At the MACE-MPA-0 (machine-learned potential) level, Pb₃Si₅ in Amm2 shows a lowest optical phonon at the zone centre (negative if imaginary) of 17.72 cm⁻¹.
At the DFT-LDA level, In2PAs in P-4m2 shows a lowest optical phonon at the zone centre (negative if imaginary) of 59.33 cm⁻¹.